Computed values

| crystal | space group | case | functional | result |
|---|---|---|---|---|
| TaWCo4 | F-43m | spins alternating (001) planes | DFT (LDA) | electronic density of states near the Fermi level (within about 0.2 eV) 1.725 states/eV per atom; maximum local spin moment 0.001 μ_B |
| InVTe4 | P2/m | +2.25% biaxial strain in the (001) plane | DFT (LDA) | electronic density of states near the Fermi level (within about 0.2 eV) 0.780 states/eV per atom; spin polarisation near the Fermi level 4.80 %; maximum local spin moment 0.350 μ_B |
| Zr2Nb3CN4 | Immm | on the lattice of Ti2Nb3CN4 | DFT-PBE | electronic density of states near the Fermi level (within about 0.2 eV) 0.376 states/eV per atom |
| V4N | Pm-3m | - | DFT-PBEsol | electronic density of states near the Fermi level (within about 0.2 eV) 1.243 states/eV per atom |